{"compound": "Ba-Pd-Au compound Ba₃Pd₂Au₄", "space_group": "C2/m", "method": "r2SCAN meta-GGA", "NN Pd–Au separation [Å]": 2.70, "NN Ba–Au separation [Å]": 3.42}
{"compound": "barium titanium molybdenum oxide Ba₃TiMo₂O₉", "space_group": "C2", "method": "r2SCAN+U", "absolute value of eQV_zz/h at the molybdenum nucleus [MHz]": 3.70, "highest nuclear quadrupole resonance frequency of molybdenum [MHz]": 1.07}
{"compound": "Ca-Ni-Cu compound CaNiCu", "space_group": "Cm", "method": "r2SCAN meta-GGA", "worst-axis resistivity scaling figure of merit ρ0 × λ [×10⁻¹⁶ Ω m²]": 29.9}
{"compound": "thallium calcium indium chloride TlCaInCl₆", "space_group": "P3̄1c", "method": "r2SCAN+rVV10", "electric field gradient Vzz at Tl [×10²¹ V/m²]": -1.23, "EFG asymmetry parameter η at the Tl site": 0.00, "electric field gradient Vzz at Ca [×10²¹ V/m²]": 0.76, "EFG asymmetry parameter η at the Ca site": 0.00, "absolute value of eQV_zz/h at the calcium nucleus [MHz]": 0.752, "highest nuclear quadrupole resonance frequency of calcium [MHz]": 0.161}
{"compound": "Ba(SCN)Cl·H2O", "space_group": "Pnma", "method": "r2SCAN+rVV10", "Bader volume averaged over Ba sites [Å^3]": 25.4, "Bader volume averaged over C sites [Å^3]": 11.1, "Bader volume averaged over O sites [Å^3]": 18.0, "Bader volume averaged over N sites [Å^3]": 18.3, "Bader volume averaged over H sites [Å^3]": 2.3, "Bader volume averaged over S sites [Å^3]": 28.3}
{"compound": "Fe-Pd-Zn compound FePd₄Zn", "space_group": "P4/mmm", "method": "r2SCAN meta-GGA", "rigidity modulus [GPa]": 52.6, "elastic modulus [GPa]": 143, "Poisson ratio": 0.36, "crystallographic density Dx [g/cm³]": 10.6, "bulk modulus (K) [GPa]": 170, "universal elastic anisotropy (AU)": 1.9}
{"compound": "Ti-Ni compound Ti₃Ni", "space_group": "Pm3̄n", "method": "r2SCAN meta-GGA", "incompressibility [GPa]": 139}
{"compound": "terbium copper germanide TbCu₂Ge₂", "space_group": "I4/mmm", "method": "r2SCAN meta-GGA", "rigidity modulus [GPa]": 61.7, "elastic modulus [GPa]": 156, "Poisson ratio": 0.27, "crystallographic density Dx [g/cm³]": 8.59, "bulk modulus (K) [GPa]": 112, "universal elastic anisotropy (AU)": 0.09}
{"compound": "AsCa₂NaO", "space_group": "P4/mmm", "method": "r2SCAN meta-GGA", "mh* (ab plane) [m₀]": 0.93, "hole effective mass along the c axis [m₀]": 0.12}
{"compound": "Ba₄P₂Se", "space_group": "I4₁/amd", "method": "r2SCAN+rVV10 shifted to the HSE06 gap", "ordinary refractive index at 589 nm": 3.11, "refractive index along the c axis at 589 nm": 3.56}
{"compound": "IrF3", "space_group": "Fd-3m", "method": "r2SCAN shifted to the HSE06 gap + spin-orbit coupling", "static index of refraction (electronic only)": 1.72, "ε∞": 2.95, "index of refraction at 589 nm": 1.77, "Abbe number": 17, "optical absorption edge at 1 μm⁻¹ (direct transitions only) [eV]": 3.37, "calculated E_onset − Eg [eV]": 0.21}
{"compound": "thorium digermanide (ThGe₂)", "space_group": "Cmmm", "method": "r2SCAN meta-GGA", "remark": "metallic, and in good metals electrons carry most of the heat", "κe at 300 K (Wiedemann–Franz, PBEsol) [W m⁻¹ K⁻¹]": 18, "B/G ratio": 1.73, "longitudinal sound velocity vL [km s⁻¹]": 4.34, "transverse sound velocity [km s⁻¹]": 2.48, "average elastic wave velocity vm [km s⁻¹]": 2.75, "Debye temperature [K]": 286, "minimum lattice contribution to the thermal conductivity [W m⁻¹ K⁻¹]": 0.63}